## rhombohedral Bi, Y on a lattice site, 1 out of 32
PBEsol results
substitution energy E_sub: -1.0 eV

## Ca3PtZn8 (space group R-3m)
PBEsol results
N(E) within ~0.4 eV of E_F: 0.421 states/eV per atom

## Nb5Cr4Al (space group P4/mmm)
SevenNet-0 (machine-learned potential) results
E_f: 0.0 eV atom⁻¹

## CuAsSe (space group Pnma)
optB88-vdW results
computed electronic band gap: 0.0 eV

## HfTe (space group P4/nmm), isolated sheet, thickness of 3 layers
r2SCAN results
N(E) within ~0.2 eV of E_F: 0.604 states/eV per atom

## ZrMoN2 (space group Pnma), (010) surface, 6.1 Å film
HSE06 results
computed electronic band gap: 0.0 eV

## Rb2PdH4(100) surface (space group I4/mmm), 12.0-Å-thick slab
AM05 results
E_vac − E_CBM: 1.6 eV

## LaAuAs(11-20) surface (space group P3m1), 11.0-Å-thick slab
PBEsol results
mean nearest-neighbor separation: 2.755 Å
slab thickness between the outermost nuclei: 9.515 Å
closest atom–atom distance: 2.461 Å

## Sc3Ir2In3 (space group P-62m)
HSE06 results
N(E) within ~0.2 eV of E_F: 0.550 states/eV per atom

## ordered Sn0.4Ge0.6 (space group C2/m), Sb on the Ge site (site 2 of 3), 1 out of 18
PET-MAD-S 1.6 (machine-learned potential) results
substitution energy E_sub: 0.2 eV

## MnRu3Ir2 (space group P2/m)
vdW-DF-C09 results
magnetic moment: 0.2 μB/atom

## GdB2(11-20) surface (space group P6/mmm), 8.2-Å-thick slab
LDA results
N(E) within ~0.2 eV of E_F: 0.455 states/eV per atom
spin polarisation of the electronic states near the Fermi level: -18.76 %
maximum site-projected spin moment: 7.236 μ_B

## CaAu4Ag2 (space group I4/mmm)
r2SCAN results
unit cell dimension a: 7.139 Å
lattice parameter c: 5.375 Å
theoretical density: 12.65 g/cm³
mean nearest-neighbor separation: 2.813 Å
closest atom–atom distance: 2.687 Å

## Ba3IrO7 (space group P4/mbm)
PBEsol results
atomic volume: 15 Å³/atom

## CoPdAu2In (space group P3m1), neutral Co-on-Au antisite (8-fold site), 30-atom cell
HSE03 results
N(E) within ~0.4 eV of E_F: 0.391 states/eV per atom
spin polarisation of the electronic states near the Fermi level: -0.93 %
total spin magnetic moment of the cell: 2.223 μ_B
maximum site-projected spin moment: 2.180 μ_B

## FeCu2Al4 (space group R-3m)
SevenNet-0 (machine-learned potential) results
bulk modulus K: 127 GPa

## CsSrN9 (space group C2/c), neutral Sr vacancy, 44-atom cell
r2SCAN+D3(BJ) results
computed widest DOS gap near the Fermi level E_F: 4.006 eV
computed occupied-unoccupied gap: 0.289 eV

## Rh4CuZnGa2 (space group P4/mmm)
vdW-DF2 results
N(E) within ~0.4 eV of E_F: 0.611 states/eV per atom

## Li2SrAsH(100) surface (space group Cmcm), 6.3-Å-thick slab
r2SCAN+SOC results
remark: doubtful: it includes the strain energy of another functional's geometry
surface energy σ: 0.7 J m-2

## LaYCo2 (space group C2), Ir on the Co site (site 1 of 2), 1 out of 14
MACE-MPA-0 (machine-learned potential) results
substitution energy E_sub: -1.3 eV

## BaSrCa2Pt (space group P4/mmm), neutral B interstitial, 30 atoms per supercell
r2SCAN results
maximum host-atom displacement: 0.254 Å

## NiAl6 (space group R-3)
EAM (force field) results
atomic volume: 16 Å³/atom

## AgCuF6(10-10) surface (space group R-3), 4.5-Å-thick slab
r2SCAN+rVV10 results
magnetic moment: 0.0 μB/atom

## Sr5Mg(10-10) surface (space group R32), 4.0-Å-thick slab
r2SCAN results
electron work function: 2.6 eV

## Ir2CoNiRh2Al8 (space group Imm2)
optB88-vdW results
remark: doubtful: it includes the strain energy of another functional's geometry
enthalpy of mixing ΔH_mix from the Amm2 end members IrCoRhAl4 and IrNiRhAl4: 0.864 meV atom⁻¹

## Na4SiCN4 (space group C2/m)
HSE12s results
remark: doubtful
m_h* (harmonic average over directions): 2.099 m0

## MgMnRh2 (space group P4/mmm), neutral Rh-on-Mg antisite defect, 32 atoms per supercell
r2SCAN results
N(E) within ~0.4 eV of E_F: 0.786 states/eV per atom
total spin magnetic moment of the cell: 0.000 μ_B
maximum site-projected spin moment: 3.979 μ_B

## corundum-type Ti2O3 (space group R-3c), Mn on the Ti site, 1 out of 16
HSE12s results
maximum site-projected spin moment: 4.404 μ_B

## Ti3Se (space group P1), Te on the Se site, 1 out of 8
HSE06 results
N(E) within ~0.4 eV of E_F: 0.516 states/eV per atom

## Sc6Zn2Cd3Si (space group Amm2)
HSE06 results
E_f: -0.4 eV atom⁻¹

## Pt2Se3Te (space group P21/m)
MS-B86bl results
N(E) within ~0.4 eV of E_F: 0.307 states/eV per atom

## TlYbS2 (space group R-3m), neutral vacant S site, 28 atoms per supercell
r2SCAN results
avg. 1NN radial relaxation around the defect (+ outward, − inward): -0.026 Å
maximum host-atom displacement: 0.266 Å